Computed values

Crystal, Symmetry, Case, Method, Density of states within about 0.2 eV of the Fermi energy [states/eV per atom]
Hf1 N3 Zr2, "P3̄m1, No. 164", "(101̄0) face, 5.5-Å-thick slab", LDA, 0.518